Simulation summary

r2SCAN meta-GGA gives an O atom (bonded to 1 Ga and 2 Zn; 3.41 Å from the defect) at an O vacancy (charge 0; the missing O was bonded to 3 In and 1 Zn; nearest metals Zn at 1.6 Å, In at 2.0 Å, In at 2.3 Å, In at 2.5 Å and Zn at 3.0 Å) in amorphous InGaZnO₄ (a-InGaZnO₄) (remark: not checked against measurements; a learned potential made the glass; with the core hole its sign may differ) an initial-state chemical shift of the O 1s binding energy from its mean in the defect-free film of 0.20 eV and a ΔEB(O 1s, initial state) with respect to the same site in the defect-free cell of -0.23 eV. r2SCAN meta-GGA predicts that an O atom (bonded to 1 In and 2 Zn; 1.57 Å from the defect) at interstitial H (charge +1; as a hydroxyl; nearest metals Zn at 2.2 Å, Zn at 2.3 Å, In at 2.7 Å, In at 2.7 Å and In at 2.8 Å) in non-crystalline In–Ga–Zn oxide with [In]:[Ga]:[Zn] = 4:1:1 (remark: not checked against measurements; a learned potential made the glass; includes a lasting rearrangement of the glass; without the cell's charged background, about 0.2 eV higher per unit of positive charge; with the core hole its sign may differ) has an initial-state chemical shift of the O 1s binding energy from its mean in the defect-free film of -0.33 eV and a ΔEB(O 1s, initial state) with respect to the same site in the defect-free cell of -0.01 eV. r2SCAN meta-GGA gives an O atom (bonded to 2 In and 2 Zn; 2.83 Å from the defect) at an O vacancy holding one H (charge -1; as H on metal; the missing O was bonded to 1 In, 1 Ga and 2 Zn; nearest metals Zn at 1.9 Å, Zn at 1.9 Å, In at 2.5 Å, Ga at 2.9 Å and In at 3.4 Å) in non-crystalline In–Ga–Zn oxide with [In]:[Ga]:[Zn] = 1:1:2 (remark: not checked against measurements; a learned potential made the glass; it may ionize in a larger cell; metals trap two of the electrons, and in HSE06 such forms are almost never as stable as charge +1; includes a lasting rearrangement of the glass; without the cell's charged background, about 0.2 eV higher per unit of positive charge; with the core hole its sign may differ) an initial-state chemical shift of the O 1s binding energy from its mean in the defect-free film of 0.02 eV and a ΔEB(O 1s, initial state) with respect to the same site in the defect-free cell of 0.21 eV. r2SCAN meta-GGA gives an O atom (bonded to 4 In; 3.27 Å from the defect) at an O vacancy holding one H (charge -1; as H on metal; the missing O was bonded to 1 In, 1 Ga and 1 Zn; nearest metals Zn at 1.9 Å, In at 2.2 Å, Ga at 2.4 Å, Ga at 3.0 Å and Ga at 3.4 Å) in amorphous In-Ga-Zn oxide (In:Ga:Zn = 2:1:1) (remark: not checked against measurements; a learned potential made the glass; metals trap two of the electrons, and in HSE06 such forms are almost never as stable as charge +1; includes a lasting rearrangement of the glass; without the cell's charged background, about 0.2 eV higher per unit of positive charge; with the core hole its sign may differ) an initial-state chemical shift of the O 1s binding energy from its mean in the defect-free film of 0.03 eV and a ΔEB(O 1s, initial state) with respect to the same site in the defect-free cell of 0.01 eV. r2SCAN meta-GGA gives an O atom (bonded to 2 In and 2 Ga; 2.47 Å from the defect) at an O vacancy holding two H (charge 0; as two H on metals; the missing O was bonded to 1 In and 3 Ga; nearest metals Ga at 2.1 Å, Ga at 2.1 Å, In at 2.3 Å, Ga at 2.8 Å and In at 3.5 Å) in amorphous In-Ga oxide (In:Ga = 1:5) (remark: not checked against measurements; a learned potential made the glass; with the core hole its sign may differ) an initial-state chemical shift of the O 1s binding energy from its mean in the defect-free film of 0.41 eV and a ΔEB(O 1s, initial state) with respect to the same site in the defect-free cell of 0.11 eV. r2SCAN meta-GGA predicts that an O atom (bonded to 4 Zn; 3.02 Å from the defect) at interstitial H (charge -1; as H on metal; nearest metals Zn at 1.6 Å, Zn at 1.7 Å, Zn at 2.2 Å, Zn at 2.8 Å and Zn at 3.2 Å) in amorphous gallium zinc oxide with an atomic Ga:Zn ratio of 1:5 (remark: not checked against measurements; a learned potential made the glass; usually not the lowest form at this charge; includes a lasting rearrangement of the glass; without the cell's charged background, about 0.2 eV higher per unit of positive charge; with the core hole its sign may differ) has an initial-state chemical shift of the O 1s binding energy from its mean in the defect-free film of -0.04 eV and a ΔEB(O 1s, initial state) with respect to the same site in the defect-free cell of 0.09 eV. r2SCAN meta-GGA predicts that an O atom (bonded to 3 In and 1 Zn; 3.37 Å from the defect) at an O vacancy holding one H (charge +1; as H on metal; the missing O was bonded to 1 In, 1 Ga and 2 Zn; nearest metals Ga at 1.7 Å, Zn at 2.1 Å, In at 2.5 Å, Zn at 2.8 Å and Zn at 3.5 Å) in non-crystalline In–Ga–Zn oxide with [In]:[Ga]:[Zn] = 4:2:3 (remark: not checked against measurements; a learned potential made the glass; without the cell's charged background, about 0.2 eV higher per unit of positive charge; with the core hole its sign may differ) has an initial-state chemical shift of the O 1s binding energy from its mean in the defect-free film of 0.51 eV and a ΔEB(O 1s, initial state) with respect to the same site in the defect-free cell of 0.18 eV. r2SCAN meta-GGA gives an O atom (bonded to 2 In and 1 Ga; 2.70 Å from the defect) at interstitial H (charge -1; as a hydroxyl; nearest metals In at 2.4 Å, In at 2.7 Å, In at 2.7 Å, In at 2.8 Å and In at 3.0 Å) in amorphous indium gallium oxide with an atomic In:Ga ratio of 1:2 (remark: not checked against measurements; a learned potential made the glass; it may ionize in a larger cell; metals trap two of the electrons, and in HSE06 such forms are almost never as stable as charge +1; includes a lasting rearrangement of the glass; without the cell's charged background, about 0.2 eV higher per unit of positive charge; with the core hole its sign may differ) an initial-state chemical shift of the O 1s binding energy from its mean in the defect-free film of 0.17 eV and a ΔEB(O 1s, initial state) with respect to the same site in the defect-free cell of -0.05 eV.